crystal; space group; system; functional; remark; nuclear quadrupole coupling constant (NQCC) of gallium-69 [MHz]; η_EFG; Voronoi spin population of the atom [electrons]; PAW-sphere s spin population of the atom [electrons]; PAW-sphere p spin population of the atom [electrons]; d-projected spin magnetization within the atom's PAW sphere [electrons]
beta-Ga2O3; C2/m; Mg on Ga's site next to a vacancy of O, charge 0, spin 1/2, on the O site with 3 Ga at a mean 1.91 Å and the Ga site with 6 O at a mean 2.00 Å, about C1 symmetry, nucleus: Ga with 3 O at 1.84 to 1.87 Å, with the most spin; HSE06; this charge is never the stable one; 18.6; 0.56; 0.482; 0.126; 0.124; 0.007
wurtzite GaN; -; O dopant on a N site adjacent to the Ga vacancy, charge 0, spin 1, about Cs symmetry, nucleus: Ga with 4 N at 1.92 to 1.95 Å, 1.92 Å from the atom with the most spin, mean of 2 alike, the higher in isotropic coupling's size of 2 such; HSE06; the ground state is unsure; 11.2; 0.24; -0.005; -0.006; -0.011; 0.009
monoclinic ZnGaInO4; P2/m; Sn dopant on an In site adjacent to Zn on the Ga site, Ga and Zn ordered in rows, charge +1, spin 1/2, on the In site with 6 O at a mean 2.19 Å, about Cs symmetry, nucleus: Ga with 5 O at 1.89 to 2.00 Å, 1.94 Å from the atom with the most spin; HSE06; -; 23.6; 0.07; -0.011; -0.004; -0.009; -0.001